At the DFT-HSE06 level, YAuO2 (space group P63/mmc) shows a computed bandgap of 3.6 eV.